(101) face of alpha-cristobalite SiO$_2$ carrying 4.9 hydroxyls per square nanometre as single silanols, B atom (in BClH2N; bonded to N and Cl, and to O of the surface) of the adsorbed product of the step O-BCl2* + NH3 → O-BCl(NH2)* + HCl (earlier: BCl3 binds at O-H and loses Cl as HCl), adsorption density 0.61 nm⁻²; PBEsol ΔSCF on r2SCAN+rVV10 geometries (remark: not checked against measurements; the product may have lower forms); core-level B 1s binding-energy shift (relative to B bonded to 3 Cl in gaseous BCl3): -1.54 eV